* Ba2SnS4(0 1 0) surface in Ama2, orthorhombic, terminated by a half layer of Ba, with S beneath, from the bulk band edges: r2SCAN+rVV10 conduction band minimum below the vacuum level 1.7 eV
* Sn(SCN)F in Pnma, (001) surface, ending in S over SnC, from the bulk band edges: r2SCAN+rVV10 conduction band minimum below the vacuum level 2.9 eV
* TiVO4(1 1 -1) surface in P21/c, monoclinic, O-terminated, with TiVO2 beneath, from the bulk band edges: r2SCAN+U conduction band minimum below the vacuum level 6.0 eV
* Bi3CuO6(1 1 0) surface in P2/m, monoclinic, O-terminated, with O and BiO beneath, from the bulk band edges: DFT-r2SCAN conduction band minimum below the vacuum level 5.0 eV
* NaBr·2H2O(1 0 0) surface in P21/c, monoclinic, terminated by 2 H, with Br beneath, from the bulk band edges: DFT-HSE06 conduction band minimum below the vacuum level 1.3 eV
* NiIrF6(0001) surface in P-31c, trigonal, terminated by 3 F, with Ir beneath, from the bulk band edges: DFT-HSE06 conduction band minimum below the vacuum level 7.8 eV
* Sr2V3O8(1 1 0) surface in C2/m, monoclinic, O-terminated, with O and SrV beneath, from the bulk band edges: DFT-HSE06 conduction band minimum below the vacuum level 2.9 eV
* double perovskite strontium nickel tungstate(1 0 0) surface in I4/m, tetragonal, O-terminated, with O beneath, from the bulk band edges: r2SCAN+U conduction band minimum below the vacuum level 3.0 eV
* Zr3GeO8 in I-42m, (101) surface, ending in O over Zr, from the bulk band edges: DFT-r2SCAN conduction band minimum below the vacuum level 2.0 eV
* Cs2Ni(NO3)4(0 0 1) surface in P-1, triclinic, O-terminated, with O and CsN beneath, from the bulk band edges: DFT-HSE06 conduction band minimum below the vacuum level 2.4 eV
* ordered Ba0.5Ca0.5O2(0 0 1) surface in P-1, triclinic, terminated by a half layer of O, with CaO2 beneath, from the bulk band edges: DFT-HSE06 conduction band minimum below the vacuum level 0.7 eV
* copper oxysulfate(1 0 -1) surface in C2/m, monoclinic, O-terminated, with O and Cu beneath, from the bulk band edges: DFT-HSE06 conduction band minimum below the vacuum level 5.0 eV
* BaIn2As2 in P2/m, (210) surface, ending in In over 2 In, from the bulk band edges: DFT-HSE06 conduction band minimum below the vacuum level 2.9 eV
* FePtSbO6(10-10) surface in P-31c, trigonal, terminated by a half layer of Fe2O4, with PtSbO4 beneath, from the bulk band edges: DFT-HSE06 conduction band minimum below the vacuum level 4.7 eV
* K4Na2Si6O15(1 0 -1) surface in C2/c, monoclinic, Na-terminated, with O beneath, from the bulk band edges: DFT-r2SCAN conduction band minimum below the vacuum level -0.6 eV
* Sr4CoO6(11-20) surface in R-3c, rhombohedral, terminated by 2 Sr, with 2 O beneath, from the bulk band edges: r2SCAN+U conduction band minimum below the vacuum level 2.0 eV
* monoclinic strontium cobalt tungstate(0 0 1) surface, O-terminated, with 2 Sr beneath, from the bulk band edges: r2SCAN+U conduction band minimum below the vacuum level 1.2 eV
* PrZnSbO(1 0 1) surface in P4/nmm, tetragonal, Pr-terminated, with ZnO beneath, from the bulk band edges: DFT-r2SCAN (remark: 4f levels left out) conduction band minimum below the vacuum level 2.5 eV
* CsPO2S(0 0 1) surface in P-1, triclinic, S-terminated, with Cs beneath, from the bulk band edges: r2SCAN+rVV10 conduction band minimum below the vacuum level 1.0 eV
* LaY15O24(0 1 1) surface in C2, monoclinic, terminated by 2 O, with 4 O beneath, from the bulk band edges: DFT-r2SCAN conduction band minimum below the vacuum level 1.6 eV
* Sc3GaO6(21-34) surface in R-3, rhombohedral, Sc2O3-terminated, with Sc2Ga2O6 beneath, from the bulk band edges: DFT-r2SCAN conduction band minimum below the vacuum level 1.4 eV
* double perovskite Ca2AlTaO6(0 1 0) surface, terminated by 2 O, with Ca beneath, from the bulk band edges: DFT-HSE06 conduction band minimum below the vacuum level 2.0 eV
* potassium orthostannate(1 0 1) surface in P-1, triclinic, K-terminated, with K and O beneath, from the bulk band edges: DFT-r2SCAN conduction band minimum below the vacuum level 0.6 eV
* CuCrHfS4(0 0 1) surface in Imma, orthorhombic, Hf2S4-terminated, with Cu beneath, from the bulk band edges: DFT-r2SCAN conduction band minimum below the vacuum level 4.9 eV